Calculated properties

TiWNi2Ir4 (Amm2) was studied in r²SCAN, where its E_f equals -0.5 eV per atom.
Within r²SCAN, tetragonal Nb₅Ge₃ is found to have a bulk elastic modulus of 190 GPa.
VO₂H (P2₁3) was studied in r2SCAN+rVV10, where its computed electronic band gap equals 0.0 eV.
Within r²SCAN, Pd₂KRbF₆ (Pmma) is found to have a maximum local moment m_max of 1.21 μB, a net magnetization of 0.00 T and a lowest energy among non-FM spin configurations, referenced to FM of -377 meV per magnetic atom.
Within r²SCAN, TiGeO₃ (R3̄) is found to have a density of 3.86 g/cm³, an energy above the lowest-energy combination of other phases of 94 meV atom⁻¹ and an atomisation energy per atom of 5.86 eV per atom.
La₂NaSb₄ (P4̄m2) was studied in PBE, where its net magnetic moment μ equals 0.0 μB per atom.
Within PBE, ZnCs₄O₃ (C2/c) is found to have a cell volume per atom of 28 Å³/atom.
NaBO2 (I-42d) was studied in r²SCAN, where its computed minimum direct energy gap equals 7.27 eV.
Ag3W3O10 (P2/m) was studied in PBEsol, where its density equals 7.99 g/cm³ and its total density of states (TDOS) at E_F equals 0.16 per eV per atom.
V₂Mn₂O₉ (Immm) was studied in r2SCAN+U (remark: the magnetic order is undecided), where its maximum local moment m_max equals 2.49 μB, its net magnetization equals 0.46 T and its lowest energy among non-FM spin configurations, referenced to FM equals 0.0 meV per magnetic atom.
NiScP (Pnma) was studied in r²SCAN, where its shear modulus μ equals 97 GPa and its Young's modulus of elasticity equals 241 GPa.
Within r²SCAN, BeMn₄MgAs₄ (P222) is found to have a net magnetic moment μ of 0.0 μB per atom.